Simulation summary

Q: What does HSE06 ΔSCF on r²SCAN+rVV10 geometries give for an O atom (in C10H25HfN2O; bonded to C and Hf; accepting an H bond from O) of the adsorbed product of the step O-Hf(NEtMe)3* + tBuOH → O-Hf(NEtMe)2(OtBu)* + HNEtMe (earlier: Hf(NEtMe)4 binds at O-H and loses NEtMe as HNEtMe) on α-cristobalite SiO2(101) with 4.9 single silanols per nm² (coverage 0.61 per nm²) (remark: its lab check passed, but had no case like this; the product may have lower forms)?
A: The O 1s XPS binding energy referred to the vacuum level of the surface before adsorption and calibrated to a single measured peak is 536.29 eV and the O 1s BE shift from the substrate signal is -1.66 eV.